Compound; Space group; Case; Theory; Result
monoclinic Co2NiSn3; #12; at the lattice parameters of Co2NiAl3; PBEsol; lowest optical-branch frequency at the BZ center (negative for an imaginary mode) 77.32 cm^-1
trigonal Li2SnF6; #162; at the lattice parameters of Li2PbF6; PBEsol; "lowest optical-branch frequency at the BZ center (negative for an imaginary mode) 155.7 cm^-1; ⟨ε∞⟩ 2.250; orientationally averaged refractive index in the long-wavelength limit 1.500; refractive index difference ne − no 0.008"
PbGe3Si; Imm2; +3% uniaxial strain along [010]; PBEsol; lowest optical-branch frequency at the BZ center (negative for an imaginary mode) 30.00 cm^-1
L12 NbRu3; -; [001] axis strained by +2%, remaining dimensions unchanged; LDA; lowest optical-branch frequency at the BZ center (negative for an imaginary mode) 134.7 cm^-1
rhombohedral Ni5Pd; #155; -; PBEsol; lowest optical-branch frequency at the BZ center (negative for an imaginary mode) 119.6 cm^-1
tetragonal V4GaGe; #123; under biaxial strain of -2% in the (001) plane; SevenNet-l3i5 (machine-learned potential); lowest optical-branch frequency at the BZ center (negative for an imaginary mode) 111.7 cm^-1
Cu2In2S3Te; C2; +2.4% shear strain between [100] and [010]; PET-MAD-S 1.6+D3(BJ) (machine-learned potential); lowest optical-branch frequency at the BZ center (negative for an imaginary mode) 58.97 cm^-1
BaZnGa2Mg; I-4m2; -; PBEsol; "lowest optical-branch frequency at the BZ center (negative for an imaginary mode) 83.30 cm^-1; ρab (phonon-limited, 300 K) 24.77 μΩ-cm; phonon-limited resistivity along the c axis at 300 K 17.21 μΩ-cm; electron-phonon coupling constant λ 0.421; 300 K electron mean free path 7.770 nm"
hexagonal Sc3Si; #194; -; PET-OMat-S (machine-learned potential); lowest optical-branch frequency at the BZ center (negative for an imaginary mode) 101.5 cm^-1
trigonal NaLi2LaP2; #164; -; PET-OMat-S (machine-learned potential); "lowest optical-branch frequency at the BZ center (negative for an imaginary mode) 108.8 cm^-1; mean κ_lat (T = 300 K) 2.069 W/m·K; phonon thermal conductivity κph in the plane normal to c at 300 K 2.513 W/m·K; c-axis lattice thermal conductivity at 300 K 1.181 W/m·K; mean κ_lat of the monoisotopic crystal at T = 300 K 2.077 W/m·K"
tetragonal Pt2AuAl; #123; -; HSE06; lowest optical-branch frequency at the BZ center (negative for an imaginary mode) 94.51 cm^-1
monoclinic Mg3ZnSeTe3; #8; under biaxial strain of +1.5% in the (100) plane; PBEsol; lowest optical-branch frequency at the BZ center (negative for an imaginary mode) 39.05 cm^-1
rhombohedral LiN3; #166; -; WC; lowest optical-branch frequency at the BZ center (negative for an imaginary mode) 130.6 cm^-1
monoclinic In4SSe; #12; under biaxial strain of +2% in the (001) plane; PBEsol; lowest optical-branch frequency at the BZ center (negative for an imaginary mode) 37.78 cm^-1
rhombohedral Mg4ZnS3Se2; #160; under biaxial strain of +1% in the (0001) plane; r²SCAN; "lowest optical-branch frequency at the BZ center (negative for an imaginary mode) 38.58 cm^-1; ⟨ε∞⟩ 4.321; orientationally averaged refractive index in the long-wavelength limit 2.079; refractive index difference ne − no -0.049"
Al2GaAs3; R3; -; PET-OMAD-S (machine-learned potential); lowest optical-branch frequency at the BZ center (negative for an imaginary mode) 57.59 cm^-1